First-principles data

According to ωB97M-V//r2SCAN+rVV10, the reaction Cl* + SiH3Cl → H* + SiH2Cl2 on Si(100)-2×1:Cl, with a single Cl on every dimer atom (1.18 nm² cell) (remark: r2SCAN+rVV10 missed its lab check on barriers) has an activation barrier from the adsorbed state of 1.54 eV and a saddle-point energy relative to the isolated reactants of 1.31 eV.
At the rev-vdW-DF2 level, Ru(10-15) (stepped surface) with Zn on one top-plane Ru site shows a z(Zn) − z(top atoms of clean surface) of 0.15 Å, a distance of Zn from the ideal lattice position of 0.16 Å, a d_min(Zn–Ru) of 2.69 Å, a net charge on zinc (Bader partitioning) of 0.17 e and a maximum host-atom displacement Δr_max of 0.07 Å.
At the r2SCAN with half a core hole level, an O atom (neighbours Zn at 1.90 Å (which has 4 O), Zn at 1.91 Å (4 O), In at 2.00 Å (4 O); 3.73 Å from the defect) at an O vacancy (charge +2; the missing O was bonded to 1 Ga and 2 Zn; nearest metals Ga at 1.8 Å, Zn at 2.6 Å, Zn at 3.0 Å, Zn at 3.3 Å and Zn at 3.5 Å) in amorphous oxide with a metal composition of In:Ga:Zn = 1:3:6 (1 eV broadening, energy scale calibrated to ZnO's measured peak) (remark: such values missed their lab check; a learned potential made the glass; includes a lasting rearrangement of the glass) shows an O K-edge onset energy (σ = 0.25 Mb) of 531.02 eV, a centre of gravity of the oxygen K-edge X-ray absorption spectrum over 528–548 eV of 538.66 eV, an oxygen K-edge absorption peak energy (1st of 3 peaks) of 536.9 eV, an O K-edge NEXAFS peak energy (2nd peak out of 3) of 543.3 eV and an E_peak (O K-edge absorption, peak 3 of 3) of 546.0 eV.
At the harmonic transition-state theory on rev-vdW-DF2 level, the formation of 2 N* from surface-bound N2 on the (111) facet of Rh with NH already adsorbed at an areal density of 7.9 nm⁻² (1.01 nm² cell) (remark: this method missed its lab check on clean surfaces' barriers; the layer rearranges into a higher form than its reference, and a lower one may exist) shows a log₁₀ of the forward rate constant k_f (s⁻¹) at 200 °C of -24.1, a log₁₀ of the forward rate constant k_f (s⁻¹) at 300 °C of -17.8, a log₁₀ of the forward rate constant k_f (s⁻¹) at 400 °C of -13.4, a 300 °C reverse rate constant per site at unit coverages, log10(k/s⁻¹) of -1.9 and a log10 of the unblocked reaction probability per gas-surface encounter at 300 °C (no blocking by the layer) of -31.4.
According to transition-state theory on ωB97M-V//r2SCAN+rVV10, the reaction In(CH3)3(g) + H* → In(CH3)2* + CH4(g) (exchange with a surface group; the molecule's C atom bonds to the surface group's H atom, and the rest of the molecule stays on the surface) at a surface P atom on In0.5Ga0.5P(001) 2×2 surface under H coverage (one H on each dimer, 1.28 nm² cell) (remark: not checked against measurements; one random arrangement of the alloy) has a base-10 logarithm of the per-site rate (s⁻¹, per free site) of barrier crossing from the gas at 1 Torr and 400 °C of -0.6, a base-10 logarithm of the per-site rate (s⁻¹, per free site) of barrier crossing from the gas at 1 Torr and 550 °C of -0.4, a base-10 logarithm of the per-site rate (s⁻¹, per free site) of barrier crossing from the gas at 1 Torr and 700 °C of -0.3, a log10(k/s⁻¹) from the adsorbed state at 400 °C of 4.4, a log10(k/s⁻¹) from the adsorbed state at 550 °C of 5.9 and a log10(k/s⁻¹) from the adsorbed state at 700 °C of 6.9.
At the r2SCAN meta-GGA level, an In atom (bonded to 6 O; 2.92 Å from the defect) at an O vacancy holding two H (charge +2; as one H on metal and a hydroxyl; the missing O was bonded to 2 In and 1 Ga; nearest metals Ga at 1.9 Å, In at 2.3 Å, In at 2.3 Å, Ga at 3.6 Å and In at 3.7 Å) in amorphous InGaO_x (In/Ga = 1/1) (remark: such values missed their lab check, which had only other elements; a learned potential made the glass) shows a ¹¹⁵In NQCC (C_Q) of -195 MHz and an EFG asymmetry parameter η of 0.32.
According to rev-vdW-DF2//r2SCAN+rVV10, HNMe2 adsorbed on hydroxylated α-Al2O3(0001), with 15.3 bridging OH per nm² (coverage 0.73 per nm², intact) (remark: not checked against measurements) has an adsorption energy (negative if bound) of -0.60 eV.
At the r2SCAN meta-GGA level, a Ga atom (bonded to 4 O; 2.59 Å from the defect) at interstitial H (charge +1; as a hydroxyl; nearest metals Ga at 2.3 Å, In at 2.6 Å, Ga at 2.6 Å, Zn at 2.7 Å and Ga at 2.9 Å) in amorphous InGaZnO4 (remark: such values missed their lab check; a learned potential made the glass) shows a ⁷¹Ga quadrupolar coupling constant C_Q of 20.2 MHz and an EFG asymmetry parameter η of 0.84.
At the DD-RSH-CAM level, Sn on C's site in C (space group Fd-3m) (remark: not converged with the cell's size) shows a PL FWHM (300 K, electron capture, initial charge +1) of 0.38 eV.
According to r2SCAN+rVV10, Ga-doped wurtzite Al0.75Sc0.25N with Ga on 25% of cation sites (stress-free, one quasi-random Al24Sc12Ga12N48 cell) has an average effective coordination number of Al of 4.0, an average length of bonds to Al of 1.900 Å, an average effective coordination number of Ga of 4.0, an average length of bonds to Ga of 1.957 Å, an average effective coordination number of Sc of 4.0 and an average length of bonds to Sc of 2.073 Å.
According to PBEsol + dilute-defect thermodynamics, an aluminum-site vacancy in Al6 Re1 (space group Cmcm) (site of multiplicity 8 and symmetry m..) (remark: the same calculation in r2SCAN missed its lab check on diffusion in compounds) has an Arrhenius formation energy at 300 °C at exact stoichiometry of 1.25 eV, an apparent activation energy of defect formation at 300 °C for a 0.2 at.% Al excess of 1.43 eV and an apparent activation energy of defect formation at 300 °C for a 0.2 at.% Re excess of 0.99 eV.
According to r2SCAN ΔSCF on r2SCAN+rVV10 geometries, an O atom (in CH3O3S; bonded to S; accepting an H bond from O) of reacted MeSO3H (split into CH3O3S (on Mo) and H (on O)) on O-covered Mo(110) (0.50 ML, threefold sites, 2×1) (coverage 0.89 per nm²) (remark: not checked against measurements; other products may be lower) has a core-level O 1s binding-energy shift (relative to O bonded to S in gaseous MeSO3H, after adding the adsorbate-free surface's work function) of -0.89 eV, an initial-state part of the O 1s shift (relative to O bonded to S in gaseous MeSO3H, after adding the adsorbate-free surface's work function) of 1.34 eV and a final-state (screening) part of the O 1s shift (relative to O bonded to S in gaseous MeSO3H, after adding the adsorbate-free surface's work function) of -2.23 eV.
According to r2SCAN+rVV10, a freestanding HfO2 membrane with (-101) faces and 8 cation layers, derived from the monoclinic P21/c polymorph (with 3 HCl taken up on each face per 35 Å² cell) (remark: not checked against measurements; some molecules are loosely bound and turn easily; sensitive to the arrangement of H) has an absolute electrostatic potential energy difference between the vacuum regions on either side of the slab of 0.00 eV and an ionization energy shift with respect to the bare film (referenced to the bulk band edge, average of both faces) of 0.95 eV.
At the HISS level, near-interfacial V_O defect with one N atom added, a-Al2O3 on a-InGaZn4O7 (6.4 Å into the amorphous InGaZn4O7 from interface 1) (remark: one site in one model; includes a wider rearrangement of the stack; the same calculation in HSE06 missed its lab check) shows a +3/+2 trap level above the valence band edge of amorphous InGaZn4O7 of 1.65 eV, a +2/+1 trap level above the valence band edge of amorphous InGaZn4O7 of 1.91 eV, a +2/-1 trap level above the valence band edge of amorphous InGaZn4O7 of 1.95 eV and a +1/-1 trap level above the valence band edge of amorphous InGaZn4O7 of 1.98 eV.
According to rev-vdW-DF2//r2SCAN+rVV10, the etch reaction ZnF2(s) + pyridine(g) → ZnF2(py)(g) (py = pyridine) of bulk ZnF2 (space group P42/mnm) (remark: only r2SCAN+rVV10 has a lab check's verdict) has an overall reaction energy, normalised to the number of atoms removed of 1.14 eV.
According to DD-PBE0 on HSE06 geometries, Ca on In's site in bixbyite In2O3 (space group Ia-3) (charge 0, spin 1/2, on the In site with 6 O at a mean 2.18 Å, about C1 symmetry, nucleus: Ca with 6 O at 2.27 to 2.42 Å, part of the defect, 2.42 Å from the atom with the most spin) (remark: a lower, rearranged state exists; the isotropic part lacks core polarization) has an isotropic ⁴³Ca hyperfine coupling a of 1.82 MHz and an axial ⁴³Ca hyperfine coupling b (A∥ = a + 2b) of -0.27 MHz.